First-principles data

- Tl2CO3 (thallium(I) carbonate) (C2/m, monoclinic), (010)-plane biaxial strain: +4.5%: AM05 electron band mass 0.84 m_0
- Zr3Si3N8 (R3, rhombohedral), (0001)-plane biaxial strain: -1.5%: DFT-PBE electron band mass 1.17 m_0
- W4S5Te3 (Pm), at 4 GPa: PBE+D3(BJ) electron band mass 0.43 m_0
- GaAl6P7 (Cm, monoclinic): DFT-r2SCAN (remark: doubtful) electron band mass 0.33 m_0